Simulation summary

gallium zinc oxide (amorphous, 2 Ga per 1 Zn), O atom (neighbours Ga at 1.87 Å (which has 4 O), Zn at 2.02 Å (3 O), Zn at 2.10 Å (4 O), Ga at 2.31 Å (4 O); 2.75 Å from the defect) at an O vacancy holding one H (charge 0; as H on metal; the missing O was bonded to 2 Ga and 1 Zn; nearest metals Zn at 1.7 Å, Ga at 1.8 Å, Ga at 2.2 Å, Zn at 3.8 Å and Zn at 3.8 Å) | LAK on r²SCAN geometries (remark: not checked against measurements; a learned potential made the glass; the structure isn't a minimum in HSE06; it may ionize in a larger cell; this form is never the stable one in HSE06) | oxygen-17 isotropic hyperfine coupling (HFC) -113 MHz | smallest-magnitude principal value of the ¹⁷O hyperfine tensor -105 MHz | oxygen-17 principal hyperfine parameter A of intermediate magnitude -106 MHz | principal ¹⁷O HFCC (largest in magnitude) -129 MHz
indium zinc oxide (amorphous, 1 In per 1 Zn), O atom (neighbours Zn at 1.93 Å (which has 3 O), Zn at 1.93 Å (4 O), Zn at 1.99 Å (4 O), Zn at 2.17 Å (4 O); 3.57 Å from the defect) at an O vacancy holding one H (charge 0; as H on metal; the missing O was bonded to 1 In and 2 Zn; nearest metals Zn at 1.6 Å, In at 2.1 Å, Zn at 2.3 Å, In at 2.9 Å and Zn at 3.4 Å) | HSE06 on r²SCAN geometries (remark: not checked against measurements; a learned potential made the glass; this form is never the stable one in HSE06) | oxygen-17 isotropic hyperfine coupling (HFC) -36.0 MHz | smallest-magnitude principal value of the ¹⁷O hyperfine tensor -21.9 MHz | oxygen-17 principal hyperfine parameter A of intermediate magnitude -22.0 MHz | principal ¹⁷O HFCC (largest in magnitude) -64.1 MHz
a-InGaZnO (In:Ga:Zn = 1:4:1), O atom (neighbours Ga at 1.87 Å (which has 5 O), Ga at 1.90 Å (4 O), Ga at 1.90 Å (3 O); 2.95 Å from the defect) at an O vacancy with one H 2.3 Å away (charge 0; as H on metal; the missing O was bonded to 1 In and 2 Ga; the metals nearest to the vacant site are Ga at 1.7 Å, Ga at 2.0 Å, In at 2.2 Å, Zn at 3.1 Å and Ga at 3.2 Å) | HSE06 on r²SCAN geometries (remark: not checked against measurements; a learned potential made the glass; this form is never the stable one in HSE06) | oxygen-17 isotropic hyperfine coupling (HFC) -68.5 MHz | smallest-magnitude principal value of the ¹⁷O hyperfine tensor -59.5 MHz | oxygen-17 principal hyperfine parameter A of intermediate magnitude -60.0 MHz | principal ¹⁷O HFCC (largest in magnitude) -86.0 MHz
indium zinc oxide (amorphous, 1 In per 2 Zn), O atom (neighbours Zn at 1.89 Å (which has 4 O), Zn at 1.96 Å (3 O), Zn at 1.99 Å (4 O), In at 2.44 Å (6 O); 3.7 Å from the defect) at an O vacancy holding one H (charge 0; as H on metal; the missing O was bonded to 1 In and 3 Zn; nearest metals Zn at 2.0 Å, Zn at 2.3 Å, Zn at 2.3 Å, In at 2.4 Å and Zn at 2.7 Å) | r2SCAN (remark: not checked against measurements; a learned potential made the glass; it may ionize in a larger cell; this form is never the stable one in HSE06) | oxygen-17 isotropic hyperfine coupling (HFC) -67.2 MHz | smallest-magnitude principal value of the ¹⁷O hyperfine tensor -52.9 MHz | oxygen-17 principal hyperfine parameter A of intermediate magnitude -53.1 MHz | principal ¹⁷O HFCC (largest in magnitude) -95.7 MHz
a-InGaZnO (In:Ga:Zn = 5:1:6), O atom (neighbours Zn at 1.97 Å (which has 5 O), In at 2.20 Å (6 O), In at 2.27 Å (4 O), In at 2.28 Å (5 O); 3.11 Å from the defect) at an O vacancy holding one H (charge 0; as H on metal; the missing O was bonded to 2 In and 2 Zn; nearest metals Zn at 1.9 Å, In at 2.0 Å, In at 2.0 Å, Zn at 2.3 Å and Zn at 3.1 Å) | r2SCAN (remark: not checked against measurements; a learned potential made the glass; it may ionize in a larger cell; this form is never the stable one in HSE06) | oxygen-17 isotropic hyperfine coupling (HFC) -76.0 MHz | smallest-magnitude principal value of the ¹⁷O hyperfine tensor -59.0 MHz | oxygen-17 principal hyperfine parameter A of intermediate magnitude -59.0 MHz | principal ¹⁷O HFCC (largest in magnitude) -110 MHz
InGaZnO4 with an amorphous structure, O atom (neighbours Ga at 1.88 Å (which has 3 O), Zn at 1.97 Å (4 O), Zn at 2.03 Å (5 O), In at 2.20 Å (5 O); 3.29 Å from the defect) at an O vacancy holding one H (charge 0; as H on metal; the missing O was bonded to 1 In, 1 Ga and 2 Zn; nearest metals Zn at 2.0 Å, Zn at 2.0 Å, Ga at 2.5 Å, In at 2.6 Å and Ga at 3.3 Å) | LAK on r²SCAN geometries (remark: not checked against measurements; a learned potential made the glass; this form is never the stable one in HSE06) | oxygen-17 isotropic hyperfine coupling (HFC) -58.2 MHz | smallest-magnitude principal value of the ¹⁷O hyperfine tensor -48.2 MHz | oxygen-17 principal hyperfine parameter A of intermediate magnitude -48.6 MHz | principal ¹⁷O HFCC (largest in magnitude) -77.9 MHz
Ga2O3 with an amorphous structure, O atom (neighbours Ga at 1.85 Å (which has 4 O), Ga at 1.85 Å (4 O), Ga at 1.92 Å (3 O); 3.68 Å from the defect) at an O vacancy holding one H (charge 0; as H on metal; the missing O was bonded to 3 Ga; nearest metals Ga at 1.8 Å, Ga at 2.3 Å, Ga at 2.8 Å, Ga at 3.1 Å and Ga at 3.6 Å) | LAK on r²SCAN geometries (remark: not checked against measurements; a learned potential made the glass; this form is never the stable one in HSE06) | oxygen-17 isotropic hyperfine coupling (HFC) -169 MHz | smallest-magnitude principal value of the ¹⁷O hyperfine tensor -159 MHz | oxygen-17 principal hyperfine parameter A of intermediate magnitude -160 MHz | principal ¹⁷O HFCC (largest in magnitude) -189 MHz
a-InGaZnO (In:Ga:Zn = 2:1:1), O atom (neighbours Ga at 1.84 Å (which has 4 O), Ga at 1.92 Å (5 O), In at 2.09 Å (3 O); 3.46 Å from the defect) at an O vacancy holding one H (charge 0; as H on metal; the missing O was bonded to 2 In and 1 Ga; nearest metals In at 1.7 Å, Ga at 2.0 Å, In at 2.2 Å, Zn at 3.8 Å and In at 3.9 Å) | r2SCAN (remark: not checked against measurements; a learned potential made the glass; it may ionize in a larger cell; this form is never the stable one in HSE06) | oxygen-17 isotropic hyperfine coupling (HFC) -38.0 MHz | smallest-magnitude principal value of the ¹⁷O hyperfine tensor -28.5 MHz | oxygen-17 principal hyperfine parameter A of intermediate magnitude -28.6 MHz | principal ¹⁷O HFCC (largest in magnitude) -56.9 MHz
indium zinc oxide (amorphous, 1 In per 3 Zn), O atom (neighbours Zn at 1.91 Å (which has 4 O), Zn at 1.93 Å (4 O), Zn at 1.96 Å (3 O), Zn at 2.01 Å (4 O); 5.97 Å from the defect) at an O vacancy holding one H (charge 0; as H on metal; the missing O was bonded to 4 Zn; nearest metals Zn at 1.9 Å, Zn at 2.1 Å, Zn at 2.1 Å, Zn at 2.7 Å and Zn at 3.3 Å) | HSE06 on r²SCAN geometries (remark: not checked against measurements; a learned potential made the glass; the structure isn't a minimum in HSE06; it may ionize in a larger cell; this form is never the stable one in HSE06) | oxygen-17 isotropic hyperfine coupling (HFC) -34.5 MHz | smallest-magnitude principal value of the ¹⁷O hyperfine tensor -28.0 MHz | oxygen-17 principal hyperfine parameter A of intermediate magnitude -28.4 MHz | principal ¹⁷O HFCC (largest in magnitude) -47.2 MHz
a-InGaZnO (In:Ga:Zn = 1:3:6), O atom (neighbours Ga at 1.89 Å (which has 3 O), Zn at 1.96 Å (4 O), Zn at 2.10 Å (4 O), In at 2.20 Å (5 O); H at 2.17 Å; 1.71 Å from the defect) at an O vacancy holding one H (charge 0; as H on metal; the missing O was bonded to 1 In, 2 Ga and 1 Zn; nearest metals Zn at 1.7 Å, Ga at 1.9 Å, Ga at 2.3 Å, In at 2.7 Å and Ga at 3.2 Å) | r2SCAN (remark: not checked against measurements; a learned potential made the glass; it may ionize in a larger cell; this form is never the stable one in HSE06) | oxygen-17 isotropic hyperfine coupling (HFC) -76.0 MHz | smallest-magnitude principal value of the ¹⁷O hyperfine tensor -63.0 MHz | oxygen-17 principal hyperfine parameter A of intermediate magnitude -63.0 MHz | principal ¹⁷O HFCC (largest in magnitude) -101 MHz
amorphous In-Ga-Zn oxide (In:Ga:Zn = 1:1:2), O atom (neighbours Zn at 1.91 Å (which has 3 O), Zn at 1.94 Å (4 O), Zn at 2.01 Å (4 O), Zn at 2.14 Å (4 O); 3.49 Å from the defect) at an O vacancy holding one H (charge 0; as H on metal; the missing O was bonded to 2 In and 2 Zn; nearest metals In at 2.0 Å, Zn at 2.1 Å, In at 2.2 Å, Zn at 2.2 Å and Zn at 3.5 Å) | HSE06 on r²SCAN geometries (remark: not checked against measurements; a learned potential made the glass; this form is never the stable one in HSE06) | oxygen-17 isotropic hyperfine coupling (HFC) -23.3 MHz | smallest-magnitude principal value of the ¹⁷O hyperfine tensor -16.6 MHz | oxygen-17 principal hyperfine parameter A of intermediate magnitude -16.7 MHz | principal ¹⁷O HFCC (largest in magnitude) -36.6 MHz